TASK on r²SCAN geometries predicts that V-doped 4H-SiC (P6₃mc, 3.0×10²¹ cm⁻³, 6.25% of Si sites substituted) (periodic array of neutral dopants, site beside 4 C (quasi-cubic), at the undoped r2SCAN lattice, no spin-orbit coupling) (remark: not checked against measurements) has a shift on doping of the fourth-lowest level into which the conduction band edge splits (majority spin) of 1.168 eV and a spectral weight of the fourth-lowest level into which the conduction band edge splits (majority spin) of 8 %.
RPBE//r²SCAN+rVV10 gives the reaction HCl(g) → Cl(surface) + 1/2 H2(g) on initially bare 4H-SiC(11-20), after adsorbing 3.7 Cl per nm² (1.07 nm² cell) (remark: r2SCAN+rVV10 missed its lab check on metals) an integral reaction energy at this coverage, averaged from zero coverage of -0.91 eV.